Simulation summary

antifluorite Li$_2$O(111) on tetragonal CuGaSe$_2$(101) by r²SCAN+rVV10 -> work of separation 0.385 J/m², shortest distance across 1.93 Å, interface dipole -2.18 eV
tetragonal Ba$_2$ZrO$_4$(001) on trigonal Te(10$\bar{1}$0) by r²SCAN+rVV10 -> work of separation 0.453 J/m², shortest distance across 2.03 Å, interface dipole -1.62 eV
cubic CaO(100) on orthorhombic BaSiO$_3$(001) by r²SCAN+rVV10 -> work of separation 0.567 J/m², shortest distance across 2.42 Å, interface dipole 0.544 eV
tetragonal NbPd$_3$(112) on hexagonal Pd$_2$Ge(11$\bar{2}$1) by r²SCAN+rVV10 -> work of separation 3.39 J/m², shortest distance across 2.43 Å, contact potential -0.0534 eV